{"compound": "CaCr2P2O10", "space_group": "Fddd, orthorhombic", "method": "PBE+U", "net spin moment [μB/atom]": 0.27}
{"compound": "CsNi2F5", "space_group": "Imma, orthorhombic", "method": "DFT (r2SCAN)", "net spin moment [μB/atom]": 0.00}
{"compound": "Heusler TiCo2Sn", "method": "LAK", "net spin moment [μB/atom]": 0.50, "measured": "saturation moment per atom 0.5 μB (L2_1 Heusler)"}
{"compound": "MnPdTe2", "space_group": "P-3m1, trigonal", "system": "-0.5% uniaxial strain along [0001]", "method": "DFT-PBEsol", "net spin moment [μB/atom]": 0.87}